Simulation summary

When NbCrSn4 (space group F222) is calculated with DFT (PBEsol), the shear modulus is 54 GPa and the Young's modulus is 135 GPa.

We ran r2SCANh on Cs4SnGe6Si2 (space group No. 8) and found that its formation energy is -0.17 eV per atom.

When VOF (space group No. 10) is calculated with r2SCAN+U, the density is 4.41 g/cm³ and the energy above competing phases is 67 meV/atom. Experimentally, VOF (rutile, P42/mnm) has a density of 4.46 g/cm³ (directly observed density).

We ran diffusion Monte Carlo on cohesion (with LDA's fixed nodes, against r2SCAN) on SbO(AsO4) (space group No. 19) and found that its correction by diffusion Monte Carlo to the cohesive energy is 0.09 eV per atom.

When PdSeO3 (space group P21/m) is calculated with r2SCAN+rVV10, the shear modulus is 14 GPa and the Young's modulus is 36 GPa.

When ZrB3 (space group No. 194) is calculated with r2SCAN meta-GGA, the net magnetic moment is 0.00 μB per atom.

We ran r2SCAN+rVV10 on SnSF2 (space group I-4m2) and found that its density is 4.27 g/cm³, its energy above competing phases is 136 meV/atom and its cohesive energy is 3.84 eV/atom.

When Ca3GeS5 (space group No. 62) is calculated with r2SCAN meta-GGA, the net magnetic moment is 0.00 μB per atom.

We ran r2SCAN meta-GGA on CoVWN4 (space group P1) and found that its calculated band gap is 0.00 eV.

When ZnNiFeGaO5 (space group No. 156) is calculated with HSE06 hybrid DFT, the calculated least direct gap is 2.76 eV, the density is 5.75 g/cm³ and the energy above competing phases is 154 meV/atom.

We ran r2SCAN+DMFT at 600 K with a fixed double counting on Nb8Fe7IrSb8 (space group No. 216) (double counting: fixed, bands: r2scan, kelvin: 600) and found that its magnetic ions' share of the states at the poorer edge of the gap by DMFT, taken as 0 if there is no gap or a wide band sets it is 0.00 %.

We ran r2SCAN+rVV10 on Rb2MgBr4 (space group I4/mmm) and found that its formation energy is -1.88 eV per atom.

We ran r2SCAN meta-GGA on MoMnCo2 (space group No. 156) and found that its net magnetic moment is 0.00 μB per atom.

When SrV3Si2 (space group No. 12) is calculated with r2SCAN meta-GGA, the largest atomic moment is 0.77 μB, the magnetisation is 0.00 T and the size of the spin polarisation at Fermi level is 0.00 %.

When V6IrSi (space group No. 200) is calculated with r2SCAN meta-GGA, the shear modulus is 112 GPa and the Young's modulus is 289 GPa.

When a Rb3AsTeSeS2(100) slab (space group No. 14) is calculated with r2SCAN meta-GGA, the surface energy is 0.18 J/m².

We ran r2SCAN meta-GGA on Sr3RhO5 (space group No. 58) (remark: the magnetic order is undecided) and found that its net magnetic moment is 0.11 μB per atom.

We ran diffusion Monte Carlo on cohesion (with LDA's fixed nodes, against r2SCAN+rVV10) on B2O2S (space group No. 8) and found that its correction by diffusion Monte Carlo to the cohesive energy is -0.14 eV per atom.

We ran DD-RSH-CAM with spin-orbit coupling on MgSe (space group No. 215) and found that its calculated band gap is 4.68 eV. Experimentally, MgSe (zinc blende, F-43m) has a band gap of 4.05 eV (300 K).

We ran r2SCAN meta-GGA on a FeGa2Al6(10-10) slab (space group No. 189) and found that its work function is 4.20 eV.

We ran r2SCAN+rVV10 on Ir2Si3Te3 (space group No. 148) and found that its shear modulus is 78 GPa and its Young's modulus is 192 GPa.

When Al2Se3 (space group R-3c) is calculated with r2SCAN meta-GGA, the net magnetic moment is 0.00 μB per atom.

When Ga3S7 (space group No. 166) is calculated with r2SCAN+rVV10, the volume is 18.7 Å³ per atom.

When Ba2CrS4 (space group No. 62) is calculated with HSE06 hybrid DFT, the largest atomic moment is 1.89 μB, the magnetisation is 0.00 T and the lead of parallel spins over the best other order is -1 meV per magnetic atom.

We ran r2SCAN+rVV10 on InGaSe (space group I4/mmm) and found that its density is 5.98 g/cm³, its energy above competing phases is 123 meV/atom, its cohesive energy is 3.12 eV/atom and its states at Fermi level is 0.20 per eV per atom.

We ran r2SCAN meta-GGA on Ti4MoNi3 (space group No. 65) and found that its bulk modulus is 170 GPa.

We ran r2SCAN meta-GGA on a Ca2BN2H(210) slab (space group No. 62) and found that its surface energy is 0.64 J/m².

We ran DFT-LDA on Ag3GaI4 (space group No. 8) (compare: mixture) and found that its volume in LDA is 30.92 Å³ per atom and its formation energy in LDA is -0.153 eV per atom.

When Ni3GaP3 (space group Pmm2) is calculated with r2SCAN+rVV10, the formation energy is -0.46 eV per atom.

We ran r2SCAN meta-GGA on Sr3V2MoGe3 (space group Pmma) and found that its net magnetic moment is 0.00 μB per atom.

We ran r2SCAN meta-GGA on Bi2O3 (space group No. 8) and found that its net magnetic moment is 0.00 μB per atom.

When Fe2Al2Si3 (space group No. 139) is calculated with r2SCAN meta-GGA, the net magnetic moment is 0.00 μB per atom.